Calculated properties

* ordered Al0.25In0.75P (P-43m): GGA-PBE formation energy -0.32 eV atom⁻¹
* CGeSi2 (P3m1): GGA-PBE formation energy 0.36 eV atom⁻¹
* NbP (I41md): PW91 (remark: doubtful: it includes the strain energy of another functional's geometry) formation energy -1.04 eV atom⁻¹
* AlSc2N3 (Immm): revPBE (remark: doubtful: it includes the strain energy of another functional's geometry) formation energy -1.64 eV atom⁻¹